Relaxed structures from a DFT study of Zr on Hf's site next to interstitial O in HfO2 (P21/c)

They can include metastable forms, forms that only their symmetry keeps from distorting, and reference structures, such as a clean host or a free molecule. Many lattices were held, and may come from another functional. Learned potentials proposed many of the starting structures, and made any amorphous part.

A supercell with the defect (47 Hf, 97 O and 1 Zr atoms, charge +1, net moment 1 μB), relaxed in HSE06:
145
Lattice="-4.2489 10.3633 -5.2169 4.2489 10.3633 5.2169 11.0918 -5.1816 -5.2374" pbc="T T T"
Hf 7.761 5.363 -8.946
O 6.188 6.491 -7.974
O 6.635 3.847 -7.725
O 6.648 9.012 -7.727
O 8.5 0.89 -7.06
O 8.496 6.043 -7.072
O 3.365 6.07 -7.04
O 8.463 11.215 -7.039
Hf 5.083 4.973 -6.763
Hf 5.088 10.143 -6.751
Hf 7.314 2.384 -6.324
Hf 7.303 7.529 -6.328
Hf 2.189 7.559 -6.308
O -1.341 8.683 -6.055
O 9.022 -1.723 -6.028
O 3.902 3.479 -6.032
O 9.017 3.481 -5.999
O 9.011 8.614 -6.03
O 3.886 8.66 -6.019
O -1.613 9.924 -5.532
O 10.878 -3.95 -5.36
O 5.757 1.263 -5.36
O 5.731 6.439 -5.353
O 0.688 11.68 -5.352
O 10.859 1.247 -5.347
O 10.861 6.432 -5.349
O 0.594 6.459 -5.328
O 5.73 11.618 -5.341
O 10.794 11.566 -5.344
O 6.218 3.929 -5.12
O 1.014 9.104 -5.119
O 6.211 9.097 -5.122
O 8.07 1.712 -4.448
O 2.92 6.899 -4.43
O 8.055 6.876 -4.447
O -2.166 12.083 -4.424
O 2.958 12.084 -4.422
O 8.03 12.077 -4.435
Hf 4.658 2.818 -4.175
Hf 9.774 -2.394 -4.148
Hf 9.771 2.812 -4.141
Hf 4.649 7.987 -4.148
Hf 9.762 7.979 -4.147
Hf -0.453 13.177 -4.143
Hf 4.663 13.179 -4.131
Hf 9.726 13.169 -4.128
Hf -0.425 7.905 -4.045
Hf 6.922 0.212 -3.736
Hf 11.977 0.21 -3.706
Hf 1.78 5.377 -3.695
Hf 6.878 5.396 -3.701
Hf 11.993 5.398 -3.71
Hf 1.764 10.587 -3.707
Hf 6.868 10.571 -3.71
Hf 11.989 10.565 -3.705
Hf 6.864 15.772 -3.701
O 8.61 -0.881 -3.427
O 3.476 4.295 -3.413
O 8.581 4.294 -3.4
O 3.461 9.481 -3.416
O 8.586 9.48 -3.425
O 3.463 14.678 -3.398
O 8.569 14.672 -3.418
O -1.68 9.351 -3.316
O 5.353 1.352 -2.768
O 10.418 1.33 -2.735
O 0.2 6.496 -2.708
O 5.309 6.517 -2.736
O 10.425 6.516 -2.737
O 0.188 11.674 -2.743
O 5.309 11.699 -2.731
O 10.431 11.696 -2.744
O 5.298 16.895 -2.722
O 5.819 -1.327 -2.523
O 0.669 3.848 -2.495
O 10.901 3.849 -2.51
O 5.787 3.852 -2.506
O 0.68 9.008 -2.489
O 5.775 9.03 -2.511
O 10.902 9.031 -2.511
O 0.665 14.2 -2.502
O 5.771 14.225 -2.5
O 2.599 1.033 -1.954
O 7.623 0.877 -1.83
O 2.51 6.055 -1.82
O 7.627 6.069 -1.827
O 12.733 6.055 -1.829
O 2.501 11.239 -1.826
O 7.626 11.248 -1.845
O 2.501 16.489 -1.828
Zr 4.346 -0.081 -1.615
Hf -0.902 4.952 -1.512
Hf 4.231 4.97 -1.529
Hf 9.346 4.979 -1.54
Hf -0.884 10.137 -1.505
Hf 4.215 10.15 -1.541
Hf 9.334 10.154 -1.548
Hf -0.937 15.275 -1.532
Hf 4.203 15.339 -1.531
Hf 1.325 2.401 -1.08
Hf 6.493 2.413 -1.092
Hf 11.545 2.369 -1.1
Hf 1.343 7.547 -1.063
Hf 6.445 7.561 -1.097
Hf 11.555 7.558 -1.097
Hf 1.326 12.735 -1.086
Hf 6.443 12.738 -1.109
Hf 1.142 17.818 -1.102
O 13.262 3.447 -0.826
O 3.039 3.493 -0.786
O 8.174 3.49 -0.787
O 3.042 8.651 -0.795
O 8.148 8.668 -0.801
O 3.027 13.848 -0.795
O 9.988 6.448 -0.123
O 4.877 6.452 -0.118
O 4.875 11.628 -0.129
O 0.239 3.913 0.115
O 5.364 3.949 0.104
O 10.474 3.932 0.106
O 0.248 9.102 0.12
O 5.351 9.115 0.103
O 10.469 9.11 0.091
O 0.235 14.27 0.115
O 5.349 14.296 0.106
O 0.193 19.407 0.125
O 7.212 12.053 0.737
O 2.072 17.243 0.746
O 2.076 6.892 0.805
O 7.191 6.896 0.777
O 12.303 6.894 0.781
O 2.081 12.075 0.791
Hf 3.784 7.995 1.07
Hf 8.899 7.996 1.065
Hf 3.786 13.169 1.078
Hf 6.012 5.408 1.512
Hf 6.005 10.592 1.484
O 2.593 4.287 1.812
O 2.616 9.493 1.807
O 7.711 9.474 1.831
O 2.61 14.663 1.82
O 4.399 6.487 2.491
O 4.461 11.685 2.49
O 4.919 9.008 2.733
Hf 3.342 10.138 3.693
